Simulation summary

Ga2O3 in the amorphous phase, O atom (bonded to 3 Ga at 1.86 to 1.93 Å) (the highest in coupling of 3 such), melt-quench model no. 5, without defects / LAK on r2SCAN geometries (remark: such values missed their lab check; a learned potential made the glass) / C_Q(¹⁷O): 6.27 MHz
amorphous indium gallium zinc oxide with an atomic ratio of In:Ga:Zn = 2:1:1, O atom (bonded to 3 In; 3.26 Å from the defect) at interstitial H (charge +1; as a hydroxyl; nearest metals Ga at 2.3 Å, In at 2.6 Å, In at 2.8 Å, Ga at 3.1 Å and In at 3.2 Å) / r²SCAN (remark: such values missed their lab check; a learned potential made the glass; includes a lasting rearrangement of the glass) / C_Q(¹⁷O): 4.55 MHz / ηQ: 0.58
amorphous indium zinc oxide with an atomic In:Zn ratio of 2:1, O atom (bonded to 4 In at 2.20 to 2.33 Å), melt-quench model no. 4, without defects / r2SCAN with semicore states (remark: such values missed their lab check; a learned potential made the glass) / C_Q(¹⁷O): -1.93 MHz
amorphous gallium zinc oxide with an atomic Ga:Zn ratio of 1:2, O atom (bonded to 1 Ga and 3 Zn; 3.04 Å from the defect) at interstitial H (charge -1; as H on metal; nearest metals Zn at 1.6 Å, Zn at 1.7 Å, Zn at 2.0 Å, Zn at 2.7 Å and Zn at 3.4 Å) / r²SCAN (remark: such values missed their lab check; a learned potential made the glass; usually not the lowest form at this charge) / C_Q(¹⁷O): -3.47 MHz / ηQ: 0.80
amorphous indium zinc oxide with an atomic In:Zn ratio of 5:1, O atom (bonded to 4 In; 3.43 Å from the defect) at interstitial H (charge +1; as a hydroxyl; nearest metals In at 2.4 Å, In at 2.6 Å, Zn at 2.8 Å, In at 2.8 Å and In at 2.8 Å) / HSE06 on r2SCAN geometries (remark: such values missed their lab check; a learned potential made the glass) / C_Q(¹⁷O): 3.68 MHz
amorphous In-Ga-Zn oxide (In:Ga:Zn = 5:1:6), O atom (bonded to 1 In and 3 Zn at 1.99 to 2.17 Å), defect-free, quenched sample 6 / LAK on r2SCAN geometries (remark: such values missed their lab check; a learned potential made the glass) / C_Q(¹⁷O): -4.91 MHz
amorphous Ga-Zn oxide (Ga:Zn = 1:1), O atom (bonded to 3 Ga; 3.22 Å from the defect) at interstitial H (charge -1; as a hydroxyl; nearest metals Zn at 2.4 Å, Ga at 2.5 Å, Ga at 2.6 Å, Zn at 2.7 Å and Ga at 3.0 Å) / LAK on r2SCAN geometries (remark: such values missed their lab check; a learned potential made the glass; metals trap two of the electrons; includes a lasting rearrangement of the glass) / C_Q(¹⁷O): 4.23 MHz
amorphous indium gallium zinc oxide with an atomic ratio of In:Ga:Zn = 4:1:1, O atom (bonded to 4 In; to 3 In without the defect; 3.03 Å from the defect) at interstitial H (charge -1; as H on metal; nearest metals In at 1.8 Å, In at 3.1 Å, In at 3.4 Å, In at 3.5 Å and In at 3.5 Å) / r²SCAN (remark: such values missed their lab check; a learned potential made the glass; usually not the lowest form at this charge) / C_Q(¹⁷O): 3.12 MHz / ηQ: 0.56
amorphous indium gallium zinc oxide with an atomic ratio of In:Ga:Zn = 1:3:6, O atom (bonded to 1 Ga and 2 Zn; 2.99 Å from the defect) at interstitial H (charge -1; as H on metal; nearest metals Zn at 1.7 Å, Ga at 1.7 Å, Zn at 2.5 Å, Zn at 2.9 Å and Zn at 3.1 Å) / LAK on r2SCAN geometries (remark: such values missed their lab check; a learned potential made the glass; usually not the lowest form at this charge) / C_Q(¹⁷O): 4.34 MHz
amorphous gallium zinc oxide with an atomic Ga:Zn ratio of 1:5, O atom (bonded to 4 Zn at 1.88 to 2.08 Å) (the higher in coupling of 2 such), melt-quench model no. 4, without defects / r2SCAN with semicore states (remark: such values missed their lab check; a learned potential made the glass) / C_Q(¹⁷O): 3.98 MHz
amorphous In-Zn oxide (In:Zn = 1:5), O atom (bonded to 4 Zn at 1.92 to 2.03 Å) (the lower in coupling of 2 such), defect-free, quenched sample 3 / LAK on r2SCAN geometries (remark: such values missed their lab check; a learned potential made the glass; the sign means little, as η is near 1) / C_Q(¹⁷O): 1.63 MHz
amorphous Ga-Zn oxide (Ga:Zn = 2:1), O atom (bonded to 2 Ga and 1 Zn; 1.99 Å from the defect) at interstitial H (charge +1; as a hydroxyl; nearest metals Ga at 2.3 Å, Ga at 2.6 Å, Ga at 2.7 Å, Ga at 3.1 Å and Ga at 3.3 Å) / r²SCAN (remark: such values missed their lab check; a learned potential made the glass; includes a lasting rearrangement of the glass) / C_Q(¹⁷O): 4.18 MHz / ηQ: 0.34
amorphous In-Zn oxide (In:Zn = 1:2), O atom (bonded to 2 In and 2 Zn at 1.94 to 2.23 Å), defect-free, quenched sample 4 / LAK on r2SCAN geometries (remark: such values missed their lab check; a learned potential made the glass; the sign means little, as η is near 1) / C_Q(¹⁷O): 1.85 MHz
amorphous indium gallium oxide with an atomic In:Ga ratio of 3:1, O atom (bonded to 4 In at 2.10 to 2.33 Å), melt-quench model no. 7, without defects / LAK on r2SCAN geometries (remark: such values missed their lab check; a learned potential made the glass) / C_Q(¹⁷O): -2.58 MHz
In2O3 in the amorphous phase, O atom (bonded to 3 In at 2.11 Å), melt-quench model no. 6, without defects / LAK on r2SCAN geometries (remark: such values missed their lab check; a learned potential made the glass) / C_Q(¹⁷O): 5.52 MHz
amorphous indium gallium zinc oxide with an atomic ratio of In:Ga:Zn = 10:1:1, O atom (bonded to 3 In and 1 Zn; 3.96 Å from the defect) at interstitial H (charge -1; as H on metal; nearest metals In at 1.8 Å, Zn at 2.7 Å, In at 2.9 Å, In at 3.3 Å and Ga at 3.3 Å) / LAK on r2SCAN geometries (remark: such values missed their lab check; a learned potential made the glass; the structure isn't a minimum in HSE06; usually not the lowest form at this charge; the sign means little, as η is near 1) / C_Q(¹⁷O): 1.10 MHz
amorphous indium gallium zinc oxide with an atomic ratio of In:Ga:Zn = 1:4:1, O atom (bonded to 2 In and 2 Ga at 1.87 to 2.44 Å), melt-quench model no. 6, without defects / LAK on r2SCAN geometries (remark: such values missed their lab check; a learned potential made the glass) / C_Q(¹⁷O): 2.87 MHz
amorphous In-Ga-Zn oxide (In:Ga:Zn = 2:1:3), O atom (bonded to 3 In at 2.05 to 2.08 Å), defect-free, quenched sample 5 / LAK on r2SCAN geometries (remark: such values missed their lab check; a learned potential made the glass) / C_Q(¹⁷O): 5.35 MHz
amorphous indium gallium oxide with an atomic In:Ga ratio of 1:5, O atom (bonded to 3 Ga at 1.85 to 2.05 Å), melt-quench model no. 3, without defects / LAK on r2SCAN geometries (remark: such values missed their lab check; a learned potential made the glass) / C_Q(¹⁷O): 4.18 MHz
amorphous indium gallium zinc oxide with an atomic ratio of In:Ga:Zn = 3:1:1, O atom (bonded to 1 In and 2 Zn; 2.65 Å from the defect) at an O vacancy holding one H (charge -1; as H on metal; the missing O was bonded to 3 In and 1 Zn; nearest metals In at 2.0 Å, Zn at 2.2 Å, In at 2.3 Å, In at 2.3 Å and Ga at 3.0 Å) / LAK on r2SCAN geometries (remark: such values missed their lab check; a learned potential made the glass; it may ionize in a larger cell; metals trap two of the electrons, and in HSE06 such forms are almost never as stable as charge +1; includes a lasting rearrangement of the glass) / C_Q(¹⁷O): 3.71 MHz
amorphous gallium zinc oxide with an atomic Ga:Zn ratio of 5:1, O atom (bonded to 2 Ga and 1 Zn; 2.59 Å from the defect) at interstitial H (charge -1; as H on metal; nearest metals Zn at 1.7 Å, Ga at 1.7 Å, Ga at 2.6 Å, Ga at 2.6 Å and Ga at 3.3 Å) / LAK on r2SCAN geometries (remark: such values missed their lab check; a learned potential made the glass; usually not the lowest form at this charge) / C_Q(¹⁷O): 5.16 MHz
amorphous indium gallium oxide with an atomic In:Ga ratio of 1:1, O atom (bonded to 1 In and 2 Ga; 3.02 Å from the defect) at an O vacancy (charge +2; the missing O was bonded to 3 In; nearest metals In at 2.7 Å, In at 2.7 Å, Ga at 2.8 Å, In at 2.9 Å and In at 3.2 Å) / r²SCAN (remark: such values missed their lab check; a learned potential made the glass) / C_Q(¹⁷O): 4.86 MHz / ηQ: 0.56
amorphous In-Zn oxide (In:Zn = 1:3), O atom (neighbours Zn at 1.81 Å (which has 3 O), Zn at 1.88 Å (4 O), Zn at 2.06 Å (4 O), Zn at 2.07 Å (4 O); 2.76 Å from the defect) at an O vacancy (charge +2; the missing O was bonded to 1 In and 3 Zn; nearest metals Zn at 2.4 Å, In at 2.4 Å, Zn at 2.5 Å, Zn at 2.7 Å and Zn at 2.9 Å) / HSE06 on r2SCAN geometries (remark: such values missed their lab check; a learned potential made the glass) / C_Q(¹⁷O): 3.97 MHz / ηQ: 0.55
amorphous indium gallium oxide with an atomic In:Ga ratio of 1:2, O atom (bonded to 1 In and 2 Ga; 3.01 Å from the defect) at an O vacancy (charge +2; the missing O was bonded to 1 In and 2 Ga; nearest metals Ga at 2.1 Å, Ga at 2.2 Å, In at 2.9 Å, In at 3.3 Å and Ga at 3.4 Å) / r²SCAN (remark: such values missed their lab check; a learned potential made the glass) / C_Q(¹⁷O): 4.76 MHz / ηQ: 0.28